{"compound": "Au(111) deposited on tetragonal HfO2(001)", "method": "r2SCAN+rVV10 with HSE06 band edges", "remark": "this method failed a lab check: a barrier's change between two metals on one substrate", "electron barrier height [eV]": 2.24, "hole barrier height [eV]": 4.06, "observed": "Au on HfO2: Schottky barrier for electrons = 3.7 eV (film, internal photoemission)"}
{"compound": "film of Y0.7Zr0.3O1.65 on Si", "method": "dielectric-dependent PBE0", "remark": "a learned potential made the glass; this method failed its lab check", "theoretical Eg of the dielectric [eV]": 6.032}
{"compound": "SiO2–NbV interface", "method": "r2SCAN with HSE06 band edges", "remark": "a learned potential made the glass; doubtful", "hole barrier height [eV]": 5.326}
{"compound": "NbSi2 on AlAs(001)", "method": "r2SCAN with HSE06 band edges", "remark": "this method failed a lab check: a barrier's change between two contacts on one III–V crystal; this method failed a lab check: a barrier's change between two nitrides or other such compounds on Si or Ge", "electron barrier height [eV]": 0.87, "hole barrier height [eV]": 1.12}
{"compound": "AgTaO3/BiScO3 heterostructure, pseudomorphic on NdScO3(001)", "method": "a dielectric-dependent hybrid with spin–orbit coupling", "remark": "this method failed a lab check: barrier for electrons", "conduction band offset ΔEc (positive if lower in the first layer) [eV]": 0.378}
{"compound": "RbLaS2(10-14)/Cs2S3(110) heterojunction", "method": "r2SCAN+rVV10 with HSE06 band edges", "valence band offset ΔEv (positive if lower in the substrate) [eV]": -1.01, "conduction band offset ΔEc (positive if lower in the substrate) [eV]": 0.01}
{"compound": "Fd-3m ZnAl2S4(110) on Pm-3m SrTiO3(110)", "method": "r2SCAN+rVV10", "work of separation [J m⁻²]": 0.90, "shortest interatomic distance across the interface [Å]": 1.73, "interface dipole barrier [eV]": 0.42}
{"compound": "Fm-3m CaF2(111) on Cmcm InVO4(010)", "method": "r2SCAN+rVV10 with HSE06 band edges", "valence band offset ΔEv (positive if lower in the substrate) [eV]": -0.97, "conduction band offset ΔEc (positive if lower in the substrate) [eV]": 3.87}
{"compound": "Pnma MoO3(100) on P63mc GaN(11-20)", "method": "r2SCAN+rVV10 with HSE06 band edges", "valence band offset ΔEv (positive if lower in the substrate) [eV]": -1.85, "conduction band offset ΔEc (positive if lower in the substrate) [eV]": -1.84}
{"compound": "Pd2Si(10-10) grown on Li2S(110)", "method": "r2SCAN+rVV10", "shortest interatomic distance across the interface [Å]": 2.36, "interface dipole barrier [eV]": 1.21}
{"compound": "amorphous Nb0.6Ge0.4O2.3 on Si", "method": "r2SCAN with hybrid band edges", "remark": "a learned potential made the glass; this method failed its lab check", "conduction band offset ΔEc (positive if lower in the semiconductor) [eV]": 1.061, "valence band offset ΔEv (positive if lower in the insulator) [eV]": 4.006}
{"compound": "I4/mcm Pt3Ge(101) on Pm-3m PrMg(111)", "method": "r2SCAN+rVV10", "work of separation [J m⁻²]": 4.87, "shortest interatomic distance across the interface [Å]": 2.61, "contact potential difference Φ(film) − Φ(substrate) [eV]": 2.89}